DFT results

| crystal | case | functional | remark | result |
|---|---|---|---|---|
| parallel bilayer WS₂ on the sliding pathway with initial state AbA BcB and final state AbA CaC | biaxially strained by -2%, stacking written from the bottom layer up, anion sites capitalized | LDA | not checked against measurements; the LDA lacks long-range dispersion | interlayer binding energy 11.95 meV/Å^2 |
| SiClF on the mixed nickel/silicon-terminated NiSi (111) surface | - | rev-vdW-DF2 | some starts fell apart, so it may be short-lived | shortest silicon-silicon bond from adsorbate to surface 2.37 angstrom; F–Si bond distance in the adsorbate 1.61 angstrom; Si–Cl bond distance in the adsorbate 2.08 angstrom |